First-principles data

Ir(111) with a quarter monolayer of O adsorbed at fcc hollows in a (2×2) pattern, surface Ir atom (bonded to 9 Ir, and to C and Mo of the adsorbate; 1.0 Å below the adsorbate-free surface's top heavy atom; one of 3 alike) beside reacted Mo(CO)6 (split into C5MoO5 (on Ir and O) and CO (on Ir)), coverage 0.98 per nm²
functional: PBEsol ΔSCF on r²SCAN+rVV10 geometries
remark: its lab check passed, but had no case like this; other products may be lower
iridium 4f7/2 electron binding energy below the Fermi level after calibration against a single experimental peak: 60.68 eV
Ir 4f7/2 binding energy shift relative to the substrate peak: -0.13 eV